First-principles data

crystal  symmetry  theory  Fermi-level density of states [per eV per atom]
PdBi3  Im-3  r2SCAN+rVV10  0.51
Sc3Al4  Immm  r²SCAN  0.51